When the reaction OH* + EtSH → SEt* + H2O (surface group's replacement) on hydroxylated α-Al2O3 substrate, (0001) face, bridging OH site density 15.3 nm⁻² (periodic surface cell, 1.37 nm²) is calculated with HSE06-D3(BJ)//r2SCAN+rVV10 (remark: not checked against measurements; the product isn't quite the equation's), the energy of reaction between isolated reactants and isolated products is 2.37 eV, the energy of the adsorbed products relative to the separated reactants, before desorption is 1.52 eV and the desorption energy of the volatile product is 0.85 eV.
When Mo substitutional at the Se site of freestanding single-layer 2H-WSe2 is calculated with dielectric-dependent range-separated hybrid r2SCAN (remark: such values missed their lab check), the ε(1+/0) − Ev is 0.61 eV, the Ec − ε(1+/0) is 1.97 eV, the ε(+1/0) − E_vac is -5.16 eV, the ε(0/1-) − Ev is 1.72 eV, the Ec − ε(0/1-) is 0.86 eV and the ε(0/-1) − E_vac is -4.05 eV.
When the reaction Al(Me-amd)(CH3)2* → Al(Me-amd)(CH3)* + CH3* on Co(0001) (Me-amd: N,N'-dimethylacetamidinate) is calculated with harmonic transition-state theory on r2SCAN+rVV10//rev-vdW-DF2 (remark: the same calculation in rev-vdW-DF2 missed its lab check on barriers; an earlier saddle may be higher; only an estimate, as no saddle converged), the log10 of the rate constant of the forward reaction in s⁻¹ at 200 °C is 6.9, the log10 of the rate constant of the forward reaction in s⁻¹ at 300 °C is 7.8, the log10 of the rate constant of the forward reaction in s⁻¹ at 400 °C is 8.4, the log10 of the reverse rate constant in s⁻¹ at 300 °C, per site at unit coverages is 2.2 and the log10 of the reactive uptake coefficient per gas-surface collision at T = 300 °C is 0.0.
When the point defect Sn_Ga in monoclinic gallium oxide (q = +1 defect on the Ga(oct) site, excl. free-carrier scattering, directional avg.) is calculated with PBEsol (partly with r2SCAN force constants) + T-matrix and Boltzmann transport (remark: the same calculation in r2SCAN missed its lab check on dopants that give free carriers; the defect's scattering is probably a little low), the 300 K lattice thermal conductivity at a defect density of 1E17 cm-3 is 17.0 W m-1 K-1, the phononic thermal conductivity at 300 K with 1 × 10¹⁸ defects per cubic centimeter is 17.0 W m-1 K-1, the κL at 300 K with 1 × 10¹⁹ defects/cm³ is 16.9 W m-1 K-1, the lattice thermal conductivity at 300 K for a defect concentration of 1 × 10²⁰ cm⁻³ is 16.0 W m-1 K-1 and the lattice thermal conductivity at 300 K for a defect concentration of 1 × 10²¹ cm⁻³ is 11.7 W m-1 K-1.
We ran HSE06 on r2SCAN geometries on an O atom (bonded to 2 In and 1 Ga at 1.83 to 2.11 Å) in amorphous multicomponent oxide with In, Ga and Zn cations in a mole ratio of 3:2:1 (quenched sample no. 1, free of defects) (remark: such values missed their lab check; a learned potential made the glass; the sign means little, as η is near 1) and found that its C_Q(¹⁷O) is -4.52 MHz.
We ran r2SCAN+rVV10//rev-vdW-DF2 on CH2CHCHC on the Mo/Si-terminated (110) surface of tetragonal MoSi2 (remark: the same calculation in rev-vdW-DF2 missed its lab check) and found that its E_f (vs. CH4(g), H2(g)) is 3.89 eV.
We ran harmonic transition-state theory on r2SCAN+rVV10//rev-vdW-DF2 on NbH* dissociation to Nb* and H* on the Si-terminated NbSi2(10-12) surface (remark: the same calculation in rev-vdW-DF2 missed its lab check on barriers; the surface itself rearranges) and found that its log10 of the rate constant of the forward reaction in s⁻¹ at 200 °C is 9.0, its log10 of the rate constant of the forward reaction in s⁻¹ at 300 °C is 9.8, its log10 of the rate constant of the forward reaction in s⁻¹ at 400 °C is 10.3 and its log10 of the reverse rate constant in s⁻¹ at 300 °C, per site at unit coverages is 6.6.
We ran DFT (r2SCAN) on an O atom (bonded to 2 In and 1 Ga; 2.62 Å from the defect) at an O vacancy holding two H (charge +2; as one H on metal and a hydroxyl; the missing O was bonded to 3 In and 1 Zn; nearest metals Zn at 1.9 Å, In at 2.0 Å, In at 2.3 Å, In at 2.9 Å and Zn at 3.7 Å) in amorphous multicomponent oxide with In, Ga and Zn cations in a mole ratio of 1:1:2 (remark: such values missed their lab check; a learned potential made the glass) and found that its C_Q(¹⁷O) is 5.94 MHz and its EFG asymmetry parameter η is 0.44.
When the dissociation step *Ti(NH3)I2 → *TiI2 + *NH3 on the (100) facet of TiN terminated by both N and Ti is calculated with r2SCAN+rVV10//rev-vdW-DF2 (remark: this method puts whole depositions too far uphill), the reaction energy relative to isolated adsorbed species, without coadsorbate interactions is 0.11 eV.
When wz-AlN:Mg,Ti with 12.5% Mg and 12.5% Ti as percentages of all cation sites (zero stress, single Al36Mg6Ti6N48 SQS, homogeneous polarization switching via the nonpolar h-BN-like phase) is calculated with r2SCAN+rVV10 (remark: this method missed its lab check; real films switch at far lower fields), the intrinsic switching field from the maximum slope of the energy path, forward is 17.0 MV/cm and the Ec,int from the path's maximum slope, backward direction is 17.1 MV/cm.
We ran LAK on r2SCAN geometries on an O atom (bonded to 3 In; to 2 In and 1 Zn without the defect; 1.52 Å from the defect) at interstitial H (charge -1; as a hydroxyl; nearest metals Zn at 2.3 Å, In at 2.6 Å, In at 2.8 Å, Zn at 2.9 Å and In at 2.9 Å) in amorphous In-Ga-Zn oxide (In:Ga:Zn = 5:1:6) (remark: such values missed their lab check; a learned potential made the glass; it may ionize in a larger cell; metals trap two of the electrons, and in HSE06 such forms are almost never as stable as charge +1) and found that its C_Q(¹⁷O) is -2.82 MHz.
When HfI4 adsorbed on a full inhibitor layer of butanal (bound by butanal → C4H7O* + ½ H2; 4.0 per nm²) on clean W(110) (at a gas pressure of 10 Pa, in a 1.48 nm² simulation cell) is calculated with transition-state theory on rev-vdW-DF2//r2SCAN+rVV10 (remark: not checked against measurements; with estimated vibrations), the log10 of the equilibrium site occupancy (fraction of sites) by the intact molecule at 250 °C, neglecting reactions is -11.7.